Computed values

compound & space group & system & functional & remark & ⁵¹V HFC tensor eigenvalue with the smallest absolute value [MHz] & intermediate-magnitude principal value of the ⁵¹V hyperfine tensor [MHz] & principal ⁵¹V hyperfine coupling constant of largest magnitude [MHz] & core-electron contribution to the ⁵¹V Fermi contact coupling [MHz] \\
\hline
diamond cubic elemental silicon & - & substitutional vanadium impurity, charge -1, spin 1, about Td symmetry, nucleus: V with 4 Si at 2.44 to 2.45 Å, part of the defect and with the most spin & hybrid DFT (HSE06) & transition-metal guests' couplings missed their lab check; the orbital term is left out, and may be large & -29.7 & -29.7 & -29.7 & -270 \\
indium gallium zinc oxide & P2/m & gallium-site vanadium, Ga and Zn ordered in rows, charge +1, spin 1/2, about Cs symmetry, nucleus: V with 5 O at 1.71 to 2.12 Å, part of the defect and with the most spin & hybrid DFT (HSE06) & transition-metal guests' couplings missed their lab check; the orbital term is left out, and may be large & -7.86 & -8.95 & -342 & -243 \\